- CaLa2PtGe2 (Pnma): DFT (r2SCAN) volume per atom 26.5 A^3/atom
- K4Au7Ge2 (R-3m): DFT-PBE magnetization M 0.00 μ_B/atom